- TiAu2Cu [P4/mmm], Pd substituting for Au, 1 in 16: PBEsol density of states within about 0.4 eV of the Fermi level 0.689 states/eV per atom, spin polarisation near the Fermi level 3.11 %, net spin moment of the cell 4.567 μB, largest spin moment on one atom 0.498 μB
- Ba₃CaRu₂O₉ [P-3m1], Fe dopant on a Ru site (Fe_Ru), doped with 25% iron: HSE06 density of states within about 0.4 eV of the Fermi level 0.000 states/eV per atom, net spin moment of the cell 0.000 μB, largest spin moment on one atom 2.739 μB
- Fe₅Co [P4/mmm]: SCAN+rVV10 density of states within about 0.4 eV of the Fermi level 0.624 states/eV per atom, spin polarisation near the Fermi level -24.68 %, largest spin moment on one atom 2.723 μB
- MnZnGa₂ [P4/mmm], Hg dopant on a Zn site (Hg_Zn), sublattice concentration 1/8: PBEsol density of states within about 0.4 eV of the Fermi level 0.345 states/eV per atom, net spin moment of the cell 0.000 μB, largest spin moment on one atom 3.055 μB
- MoIrO₆ [P4/mnc], Pt dopant on an Ir site (Pt_Ir), sublattice concentration 1/4: MS-PBEl density of states within about 0.4 eV of the Fermi level 0.416 states/eV per atom
- Sr₂Pd₃AsP₂ [Immm], neutral missing Pd atom (v_Pd) (site 2 of 4), periodic cell with 32 atoms: r2SCAN density of states within about 0.4 eV of the Fermi level 0.327 states/eV per atom
- TiMoAuAl [Pmmm], Hf dopant on a Ti site (Hf_Ti), sublattice concentration 1/8: r2SCAN density of states within about 0.4 eV of the Fermi level 0.601 states/eV per atom
- Mg₄Ag₃Ge [R-3m]: LDA density of states within about 0.4 eV of the Fermi level 0.279 states/eV per atom